DFT results

the gas-phase dissociative electron attachment e⁻ + ZnEt(iPr) → Zn(iPr) + C2H5⁻ by ωB97M-V//ωB97X-D3(BJ) (remark: not checked against measurements) → thermochemical threshold E_th(0 K) 2.98 eV
the gas-phase dissociative ionization e⁻ + InF3(C2H4) → InF2(C2H4)⁺ + F + 2 e⁻ by PBE0-D3(BJ)//ωB97X-D3(BJ) (remark: not checked against measurements) → thermochemical threshold E_th(0 K) 12.23 eV
gas-phase dissociative ionization e⁻ + SiH2=NH → SiH2⁺ + NH + 2 e⁻, parent molecule: silanimine by ωB97M-V//ωB97X-D3(BJ) (remark: not checked against measurements) → thermochemical threshold E_th(0 K) 13.61 eV
dissociative electron ionisation of an isolated SnHF molecule into SnF⁺, atomic hydrogen and 2 outgoing electrons by B2GP-PLYP-D3(BJ)//ωB97X-D3(BJ) (remark: not checked against measurements) → thermochemical threshold E_th(0 K) 9.67 eV
process InCl2I(g) + e⁻ → InClI(g) + Cl⁺(g) + 2e⁻ by CCSD(T)//ωB97X-D3(BJ) (remark: not checked against measurements) → thermochemical threshold E_th(0 K) 16.54 eV
dissociative electron ionisation of isolated BH(CO) (products: BH, CO⁺, 2 e⁻) by B2GP-PLYP-D3(BJ)//ωB97X-D3(BJ) (remark: not checked against measurements) → thermochemical threshold E_th(0 K) 16.03 eV
process CFClBr2(g) + e⁻ → CFClBr(g) + Br⁺(g) + 2e⁻ by r2SCAN-D4//ωB97X-D3(BJ) → thermochemical threshold E_th(0 K) 14.20 eV
the gas-phase ion-pair formation e⁻ + GeCl2(PH3) → GeCl2⁻ + PH3⁺ + e⁻ by r2SCAN-D4//ωB97X-D3(BJ) (remark: not checked against measurements) → thermochemical threshold E_th(0 K) 8.60 eV
process TaHCl(g) + e⁻ → TaCl(g) + H⁺(g) + 2e⁻ by r2SCAN-D4//ωB97X-D3(BJ) (remark: not checked against measurements; includes a large, rough spin-orbit shift; a ground state's spin is unsure) → thermochemical threshold E_th(0 K) 16.77 eV
I⁻ formation from gas-phase RhI by electron attachment with loss of atomic Rh by B2GP-PLYP-D3(BJ)//ωB97X-D3(BJ) (remark: not checked against measurements; a ground state's spin is unsure; an atom's spin-orbit lowering may be too small) → thermochemical threshold E_th(0 K) -0.27 eV
dissociative electron ionisation of an isolated MgI(NH2) molecule into Mg(NH2)⁺, atomic iodine and 2 outgoing electrons by PBE0-D3(BJ)//ωB97X-D3(BJ) (remark: not checked against measurements) → thermochemical threshold E_th(0 K) 10.65 eV
process HfHCl3(g) + e⁻ → HfHCl2(g) + Cl⁺(g) + 2e⁻ by CCSD(T)//ωB97X-D3(BJ) (remark: not checked against measurements) → thermochemical threshold E_th(0 K) 18.29 eV